We ran HSE06 (relaxed in HSE06) on amorphous Ga2O3 with an O vacancy (Δμ = 0 relative to ½O2, EF = CBM, sample 1 with 180 atoms) (remark: a learned potential made the glass; not checked against measurements) and found that its E_f + Em (lowest formation energy, long-range migration barrier), q = +2 is 5.76 eV.
When vacant O site in amorphous In–Ga–Zn oxide (In:Ga:Zn = 3:1:1) (Δμ = 0 relative to ½O2, EF = CBM, sample 8 with 168 atoms) is calculated with DD-PBE0 (remark: a learned potential made the glass; not checked against measurements), the E_f + Em (lowest formation energy, long-range migration barrier), q = +2 is 3.41 eV.
We ran HSE on V_O defect in amorphous In-Ga oxide, In/Ga = 1/2 (Δμ = 0 relative to ½O2, EF = CBM, sample 8 with 180 atoms) (remark: a learned potential made the glass; not checked against measurements; corrected for the glass's own relaxation; a lower path may be missing) and found that its E_f + Em (lowest formation energy, long-range migration barrier), q = +2 is 4.11 eV.
We ran HSE06 (relaxed in HSE06) on H interstitial in an amorphous In-Zn mixed oxide (In:Zn = 1:2 by moles of metal) (Δμ = 0 relative to ½H2, EF = CBM, sample 5 with 156 atoms) (remark: a learned potential made the glass; the activation energy is too high, to judge by measurements) and found that its E_f + Em (lowest formation energy, long-range migration barrier), q = +1 is 0.04 eV.
We ran HSE06 (relaxed in HSE06) on V_O defect in amorphous In-Ga oxide, In/Ga = 1/5 (Δμ = 0 relative to ½O2, EF = CBM, sample 2 with 180 atoms) (remark: a learned potential made the glass; not checked against measurements) and found that its E_f + Em (lowest formation energy, long-range migration barrier), q = +2 is 4.51 eV.
We ran HSE06 (relaxed in HSE06) on H interstitial in an amorphous In-Ga mixed oxide (In:Ga = 1:1 by moles of metal) (Δμ = 0 relative to ½H2, EF = CBM, sample 4 with 180 atoms) (remark: a learned potential made the glass; the activation energy is too high, to judge by measurements; the highest saddle's energy is only estimated) and found that its E_f + Em (lowest formation energy, long-range migration barrier), q = +1 is 0.32 eV.
When V_O defect in amorphous In-Zn oxide, In/Zn = 5/1 (Δμ = 0 relative to ½O2, EF = CBM, sample 3 with 174 atoms) is calculated with DD-PBE0 (remark: a learned potential made the glass; not checked against measurements; corrected for the glass's own relaxation), the E_f + Em (lowest formation energy, long-range migration barrier), q = +2 is 2.86 eV.
We ran HSE on V_O defect in amorphous In-Zn oxide, In/Zn = 2/1 (Δμ = 0 relative to ½O2, EF = CBM, sample 3 with 168 atoms) (remark: a learned potential made the glass; not checked against measurements; corrected for the glass's own relaxation; a lower path may be missing) and found that its E_f + Em (lowest formation energy, long-range migration barrier), q = +2 is 2.38 eV.
When an O vacancy in amorphous In-Zn oxide (In:Zn = 1:5) (150-atom sample no. 1, Fermi level at the conduction band minimum, against ½O2) is calculated with HSE06 (relaxed in HSE06) (remark: a learned potential made the glass; not checked against measurements; corrected for the glass's own relaxation), the E_f + Em (lowest formation energy, long-range migration barrier), q = +2 is 3.00 eV.
When vacant O site in amorphous In–Ga–Zn oxide (In:Ga:Zn = 1:1:2) (Δμ = 0 relative to ½O2, EF = CBM, sample 6 with 162 atoms) is calculated with DD-PBE0 (remark: a learned potential made the glass; not checked against measurements), the E_f + Em (lowest formation energy, long-range migration barrier), q = +2 is 4.66 eV.
We ran DD-PBE0 on H interstitial in an amorphous Ga-Zn mixed oxide (Ga:Zn = 1:5 by moles of metal) (Δμ = 0 relative to ½H2, EF = CBM, sample 1 with 150 atoms) (remark: a learned potential made the glass; the activation energy is too high, to judge by measurements) and found that its E_f + Em (lowest formation energy, long-range migration barrier), q = +1 is 1.02 eV.
We ran HISS on vacant O site in amorphous In–Ga–Zn oxide (In:Ga:Zn = 4:2:3) (Δμ = 0 relative to ½O2, EF = CBM, sample 3 with 168 atoms) (remark: a learned potential made the glass; not checked against measurements; corrected for the glass's own relaxation) and found that its E_f + Em (lowest formation energy, long-range migration barrier), q = +2 is 4.40 eV.
When amorphous In2O3 with an O vacancy (Δμ = 0 relative to ½O2, EF = CBM, sample 7 with 180 atoms) is calculated with r²SCAN (remark: a learned potential made the glass; not checked against measurements; corrected for the glass's own relaxation), the E_f + Em (lowest formation energy, long-range migration barrier), q = +2 is 2.51 eV.
We ran HSE06 (relaxed in HSE06) on H_i in a-In-Ga-Zn-O (In:Ga:Zn = 2:1:1) (Δμ = 0 relative to ½H2, EF = CBM, sample 1 with 171 atoms) (remark: a learned potential made the glass; the activation energy is too high, to judge by measurements) and found that its E_f + Em (lowest formation energy, long-range migration barrier), q = +1 is 0.16 eV.
When an O vacancy in amorphous Ga-Zn oxide (Ga:Zn = 5:1) (174-atom sample no. 4, Fermi level at the conduction band minimum, against ½O2) is calculated with HSE (remark: a learned potential made the glass; not checked against measurements), the E_f + Em (lowest formation energy, long-range migration barrier), q = +2 is 5.33 eV.
We ran r²SCAN on H interstitial in low-density amorphous InGaZnO4 (5.53 g/cm³) (Δμ = 0 relative to ½H2, EF = CBM, sample 2 with 168 atoms) (remark: a learned potential made the glass; the activation energy is too high, to judge by measurements) and found that its E_f + Em (lowest formation energy, long-range migration barrier), q = +1 is 0.25 eV.
When interstitial H in amorphous Ga-Zn oxide (Ga:Zn = 1:2) (156-atom sample no. 1, Fermi level at the conduction band minimum, against ½H2) is calculated with DD-PBE0 (remark: a learned potential made the glass; the activation energy is too high, to judge by measurements), the E_f + Em (lowest formation energy, long-range migration barrier), q = +1 is 1.32 eV.
We ran r²SCAN on H interstitial in an amorphous In-Zn mixed oxide (In:Zn = 1:1 by moles of metal) (Δμ = 0 relative to ½H2, EF = CBM, sample 3 with 162 atoms) (remark: a learned potential made the glass; the activation energy is too high, to judge by measurements) and found that its E_f + Em (lowest formation energy, long-range migration barrier), q = +1 is -0.28 eV.
When an O vacancy in amorphous In-Ga-Zn oxide (In:Ga:Zn = 3:2:1) (174-atom sample no. 7, Fermi level at the conduction band minimum, against ½O2) is calculated with DD-PBE0 (remark: a learned potential made the glass; not checked against measurements), the E_f + Em (lowest formation energy, long-range migration barrier), q = +2 is 4.06 eV.
When vacant O site in amorphous In–Ga–Zn oxide (In:Ga:Zn = 3:1:2) (Δμ = 0 relative to ½O2, EF = CBM, sample 5 with 168 atoms) is calculated with DD-PBE0 (remark: a learned potential made the glass; not checked against measurements; the highest saddle's energy is only estimated), the E_f + Em (lowest formation energy, long-range migration barrier), q = +2 is 3.67 eV.
We ran DD-PBE0 on vacant O site in amorphous In–Ga–Zn oxide (In:Ga:Zn = 1:4:1) (Δμ = 0 relative to ½O2, EF = CBM, sample 4 with 174 atoms) (remark: a learned potential made the glass; not checked against measurements) and found that its E_f + Em (lowest formation energy, long-range migration barrier), q = +2 is 5.03 eV.
We ran r²SCAN on V_O defect in amorphous Ga-Zn oxide, Ga/Zn = 1/1 (Δμ = 0 relative to ½O2, EF = CBM, sample 4 with 162 atoms) (remark: a learned potential made the glass; not checked against measurements; corrected for the glass's own relaxation) and found that its E_f + Em (lowest formation energy, long-range migration barrier), q = +2 is 4.54 eV.
When vacant O site in amorphous In–Ga–Zn oxide (In:Ga:Zn = 5:1:6) (Δμ = 0 relative to ½O2, EF = CBM, sample 6 with 162 atoms) is calculated with HSE06 (relaxed in HSE06) (remark: a learned potential made the glass; not checked against measurements), the E_f + Em (lowest formation energy, long-range migration barrier), q = +2 is 3.06 eV.
We ran HSE on H_i in a-In-Ga-Zn-O (In:Ga:Zn = 2:1:3) (Δμ = 0 relative to ½H2, EF = CBM, sample 4 with 162 atoms) (remark: a learned potential made the glass; the activation energy is too high, to judge by measurements; the highest saddle's energy is only estimated) and found that its E_f + Em (lowest formation energy, long-range migration barrier), q = +1 is -0.04 eV.
When H_i in a-In-Ga-Zn-O (In:Ga:Zn = 2:3:1) (Δμ = 0 relative to ½H2, EF = CBM, sample 5 with 174 atoms) is calculated with DD-PBE0 (remark: a learned potential made the glass; the activation energy is too high, to judge by measurements), the E_f + Em (lowest formation energy, long-range migration barrier), q = +1 is 0.88 eV.
We ran HSE06 (relaxed in HSE06) on vacant O site in amorphous In–Ga–Zn oxide (In:Ga:Zn = 1:3:6) (Δμ = 0 relative to ½O2, EF = CBM, sample 4 with 154 atoms) (remark: a learned potential made the glass; not checked against measurements; corrected for the glass's own relaxation) and found that its E_f + Em (lowest formation energy, long-range migration barrier), q = +2 is 3.99 eV.
When H_i in a-In-Ga-Zn-O (In:Ga:Zn = 10:1:1) (averaged over samples, EF at the CBM, relative to ½H2) is calculated with DD-PBE0 (remark: a learned potential made the glass; the activation energy is too high, to judge by measurements), the E_f + Em (lowest formation energy, long-range migration barrier), q = +1 is 0.12 eV.
We ran r²SCAN on vacant O site in amorphous In–Ga–Zn oxide (In:Ga:Zn = 4:1:1) (Δμ = 0 relative to ½O2, EF = CBM, sample 6 with 174 atoms) (remark: a learned potential made the glass; not checked against measurements) and found that its E_f + Em (lowest formation energy, long-range migration barrier), q = +2 is 2.33 eV.
We ran HISS on an O vacancy in amorphous In-Ga-Zn oxide (In:Ga:Zn = 2:1:2) (161-atom sample no. 5, Fermi level at the conduction band minimum, against ½O2) (remark: a learned potential made the glass; not checked against measurements; corrected for the glass's own relaxation) and found that its E_f + Em (lowest formation energy, long-range migration barrier), q = +2 is 4.38 eV.
When vacant O site in amorphous In–Ga–Zn oxide (In:Ga:Zn = 1:2:1) (Δμ = 0 relative to ½O2, EF = CBM, sample 5 with 171 atoms) is calculated with DD-PBE0 (remark: a learned potential made the glass; not checked against measurements; corrected for the glass's own relaxation), the E_f + Em (lowest formation energy, long-range migration barrier), q = +2 is 5.47 eV.
We ran DD-PBE0 on interstitial H in amorphous In-Ga oxide (In:Ga = 2:1) (180-atom sample no. 7, Fermi level at the conduction band minimum, against ½H2) (remark: a learned potential made the glass; the activation energy is too high, to judge by measurements) and found that its E_f + Em (lowest formation energy, long-range migration barrier), q = +1 is 0.33 eV.